First-principles data

NaZnSeH [R-3m, #166], +1.5% biaxial strain in (11-20), no Poisson relaxation by r2SCAN → frequency of the lowest Γ-point optical mode (negative values denote imaginary frequencies) 46.89 cm-1, average high-frequency dielectric constant 4.576, directionally averaged long-wavelength refractive index 2.139
Rb<sub>2</sub>BaThS<sub>4</sub> [P2/m, #10], in the unit cell of Rb<sub>2</sub>BaThSe<sub>4</sub> by r2SCAN → frequency of the lowest Γ-point optical mode (negative values denote imaginary frequencies) 26.04 cm-1, average high-frequency dielectric constant 3.886, directionally averaged long-wavelength refractive index 1.971
In4BAs2PSb2 [Cm] by HSE12s+SOC → computed VBM–CBM gap 0.4 eV
LaPtSbO<sub>6</sub> [P312, #149] by HISS → mean atomic volume 14 Å³/atom
MoSiC<sub>2</sub> [Pmn2<sub>1</sub>, #31] by r2SCAN → D<sub>calc</sub> 5.309 g/cm³, average nearest-neighbor distance 1.918 Å, a-axis length 3.079 Å, lattice parameter b 6.584 Å, c 4.569 Å, avg. NN distance at the Mo site (4 neighbors) 2.051 Å
BeCd<sub>2</sub>ZnTe<sub>4</sub> [R3m, #160], +2% (0001) biaxial strain by PET-OMAD-S (machine-learned potential) → mean atomic volume 30 Å³/atom
Hf<sub>2</sub>TiMoN<sub>4</sub> [P2/m, #10] by r2SCAN → density of electronic states g(E) within roughly 0.2 eV on either side of the Fermi level 0.289 states/eV per atom
PF<sub>3</sub> [Ama2, #40], at 2 GPa by HSE06+D3(BJ) (remark: without LO-TO splitting) → highest Γ-point phonon frequency 870 cm-1